Within r²SCAN+rVV10, the reaction O-H* + SiH3(NiPr2) → O-SiH2(NiPr2)* + H2 (first ligand exchange) on amorphous SiO₂ with a surface OH density of 4.1 nm⁻² (simulation box cross-sectional area: 1.45 nm2) (remark: this method missed its lab check on barriers; includes a rearrangement after desorption; one patch of a glass that a learned potential made) is found to have an overall activation energy (maximum energy increase from any state to any later state, including desorption) of 1.65 eV.